At the EAM (force field) level, the (110) surface of W5Mo [C2/m] (12.0 Å film) shows a surface energy γ of 2.98 J m-2. According to r²SCAN+SOC, the (100) surface of Ir2PdSi2 [P4/mbm] (14.0 Å film) has a surface energy γ of 2.18 J m-2. At the PBEsol level, the (100) ordered PbS0.6Se0.2Te0.2 surface [Imm2] (slab thickness = 8.5 Å) shows a surface energy γ of 0.31 J m-2. At the BEEF-vdW level, the (11-20) AsTe2Tl surface [R3m] (slab thickness = 6.2 Å) (remark: doubtful: it includes the strain energy of another functional's geometry) shows a surface energy γ of 0.24 J m-2. At the BEEF-vdW level, the (001) surface of TiTaSb [I4/mmm] (21.4 Å film) (remark: doubtful: it includes the strain energy of another functional's geometry) shows a surface energy γ of 0.82 J m-2. According to PET-OMat-S (machine-learned potential), the (100) CoFeNiPt surface [I-4m2] (slab thickness = 5.5 Å) has a surface energy γ of 2.26 J m-2. At the r2SCAN level, the (100) Nb4Pt surface [Fmmm] (slab thickness = 5.2 Å) shows a surface energy γ of 2.50 J m-2. According to WC, the (100) Si2Ta2V surface [P4/mbm] (slab thickness = 12.9 Å) (remark: doubtful: it includes the strain energy of another functional's geometry) has a surface energy γ of 2.81 J m-2. At the TM level, the (100) facet of sellaite (magnesium fluoride) (slab thickness = 13.9 Å) (remark: doubtful: it includes the strain energy of another functional's geometry) shows a surface energy γ of 0.98 J m-2. According to optB88-vdW, the (010) facet of strontium mononitride (SrN) [C2/m] (slab thickness = 9.3 Å) (remark: doubtful: it includes the strain energy of another functional's geometry) has a surface energy γ of 1.09 J m-2. At the EAM (force field) level, the (001) MoTa2 surface [P4/nmm] (slab thickness = 9.8 Å) shows a surface energy γ of 2.34 J m-2. According to WC, the (100) Nb4Ti surface [C2/m] (slab thickness = 20.2 Å) (remark: doubtful: it includes the strain energy of another functional's geometry) has a surface energy γ of 2.59 J m-2. At the HISS level, the (110) Cd2OSe surface [I-42d] (slab thickness = 5.9 Å) (remark: doubtful: it includes the strain energy of another functional's geometry) shows a surface energy γ of 0.51 J m-2. At the r2SCAN level, the (110) RuZn4 surface [I4/m] (slab thickness = 13.2 Å) shows a surface energy γ of 1.13 J m-2. According to vdW-DF2, the (11-20) surface of Y2NiZnO6 [R-3] (10.9 Å film) (remark: doubtful: it includes the strain energy of another functional's geometry) has a surface energy γ of 0.97 J m-2. At the r2SCAN level, the (100) AgBr6Cs2Cu surface [I4/mmm] (slab thickness = 14.8 Å) shows a surface energy γ of 0.17 J m-2.